First-principles data

When half-Heusler SnPtTi (space group #216) (at 300 K) is calculated with DFT-r2SCAN, the frequency at 50% cumulative lattice thermal conductivity for 100 nm grains is 73 cm-1 and the frequency at 90% cumulative lattice thermal conductivity for 100 nm grains is 168 cm-1.

When Zn4CdSe5 (space group #160) (at 300 K) is calculated with DFT-r2SCAN, the frequency at 50% cumulative lattice thermal conductivity for 100 nm grains is 62 cm-1 and the frequency at 90% cumulative lattice thermal conductivity for 100 nm grains is 117 cm-1.

We ran r2SCAN+U on iron cobaltite (Co2FeO4) (space group #74) (at 300 K) and found that its frequency at 50% cumulative lattice thermal conductivity for 100 nm grains is 111 cm-1 and its frequency at 90% cumulative lattice thermal conductivity for 100 nm grains is 263 cm-1.

We ran r2SCAN+rVV10 on V2Se9 (space group #15) (at 300 K) and found that its frequency at 50% cumulative lattice thermal conductivity for 100 nm grains is 36 cm-1 and its frequency at 90% cumulative lattice thermal conductivity for 100 nm grains is 71 cm-1.

When barium pentafluoroaluminate (BaAlF5) (space group #19) (at 600 K) is calculated with DFT-r2SCAN, the frequency at 50% cumulative lattice thermal conductivity for 100 nm grains is 51 cm-1 and the frequency at 90% cumulative lattice thermal conductivity for 100 nm grains is 360 cm-1.

We ran r2SCAN+rVV10 on ZrGeTe4 (space group #36) (at 300 K) and found that its frequency at 50% cumulative lattice thermal conductivity for 100 nm grains is 43 cm-1 and its frequency at 90% cumulative lattice thermal conductivity for 100 nm grains is 81 cm-1.

When ZrHfGe2O8 (space group #119) (at 600 K) is calculated with DFT-r2SCAN, the frequency at 50% cumulative lattice thermal conductivity for 100 nm grains is 94 cm-1 and the frequency at 90% cumulative lattice thermal conductivity for 100 nm grains is 357 cm-1.

We ran r2SCAN+U on Sr3FeScO6 (space group R-3c) (at 600 K) and found that its frequency at 50% cumulative lattice thermal conductivity for 100 nm grains is 94 cm-1 and its frequency at 90% cumulative lattice thermal conductivity for 100 nm grains is 336 cm-1.